{"compound": "gas-phase reaction AlMe2 → AlMe + Me", "method": "PBE0-D3(BJ)", "Al-C distance to the leaving ligand in the reactant [Å]": 1.969, "total Wiberg-Mayer bond order to the leaving ligand": 0.87, "relaxed force constant of the bond that breaks [N/m]": 207, "Bader charge on the leaving ligand in the reactant [e]": -0.75, "electronic dissociation energy to unrelaxed fragments [kJ/mol]": 246}
{"compound": "the gas-phase reaction AlMe2(SiH3) → AlMe(SiH3) + Me", "method": "PBE0-D3(BJ)", "Al-C distance to the leaving ligand in the reactant [Å]": 1.956, "total Wiberg-Mayer bond order to the leaving ligand": 0.85, "relaxed force constant of the bond that breaks [N/m]": 225, "Bader charge on the leaving ligand in the reactant [e]": -0.76, "electronic dissociation energy to unrelaxed fragments [kJ/mol]": 376}
{"compound": "gas-phase reaction AlBr3(C2H4) → AlBr3 + C2H4", "method": "PBE0-D3(BJ)", "Al-C distance to the leaving ligand in the reactant [Å]": 2.521, "total Wiberg-Mayer bond order to the leaving ligand": 0.32, "Bader charge on the leaving ligand in the reactant [e]": 0.02, "electronic dissociation energy to unrelaxed fragments [kJ/mol]": 86}
{"compound": "the gas-phase reaction AlMe2(NMe2) → AlMe(NMe2) + Me", "method": "PBE0-D3(BJ)", "Al-C distance to the leaving ligand in the reactant [Å]": 1.956, "total Wiberg-Mayer bond order to the leaving ligand": 0.83, "relaxed force constant of the bond that breaks [N/m]": 228, "Bader charge on the leaving ligand in the reactant [e]": -0.76, "electronic dissociation energy to unrelaxed fragments [kJ/mol]": 388}
{"compound": "gas-phase reaction AlMe2(CH2tBu) → AlMe2 + CH2tBu", "method": "PBE0-D3(BJ)", "Al-C distance to the leaving ligand in the reactant [Å]": 1.968, "total Wiberg-Mayer bond order to the leaving ligand": 0.82, "relaxed force constant of the bond that breaks [N/m]": 214, "Bader charge on the leaving ligand in the reactant [e]": -0.76, "electronic dissociation energy to unrelaxed fragments [kJ/mol]": 366}
{"compound": "gas-phase reaction AlMe2(CF3) → AlMe(CF3) + Me", "method": "PBE0-D3(BJ)", "Al-C distance to the leaving ligand in the reactant [Å]": 1.941, "total Wiberg-Mayer bond order to the leaving ligand": 0.86, "relaxed force constant of the bond that breaks [N/m]": 238, "Bader charge on the leaving ligand in the reactant [e]": -0.74, "electronic dissociation energy to unrelaxed fragments [kJ/mol]": 389}
{"compound": "gas-phase reaction AlEt3 → AlEt2 + Et", "method": "PBE0-D3(BJ)", "Al-C distance to the leaving ligand in the reactant [Å]": 1.967, "total Wiberg-Mayer bond order to the leaving ligand": 0.82, "relaxed force constant of the bond that breaks [N/m]": 216, "Bader charge on the leaving ligand in the reactant [e]": -0.76, "electronic dissociation energy to unrelaxed fragments [kJ/mol]": 356}
{"compound": "gas-phase reaction Al(vinyl)Cl2 → AlCl2 + vinyl", "method": "PBE0-D3(BJ)", "Al-C distance to the leaving ligand in the reactant [Å]": 1.916, "total Wiberg-Mayer bond order to the leaving ligand": 0.83, "relaxed force constant of the bond that breaks [N/m]": 267, "Bader charge on the leaving ligand in the reactant [e]": -0.72, "electronic dissociation energy to unrelaxed fragments [kJ/mol]": 400}